Calculated properties

| compound | functional | k²_max (thickness-shear mode) [%] | largest thin-film piezoelectric coefficient e_31,f [C/m²] | (e_31,f²/ε)_max [GPa] |
|---|---|---|---|---|
| lenaite (AgFeS2) | r2SCAN and HSE06 | 1.4 | 0.20 | 0.41 |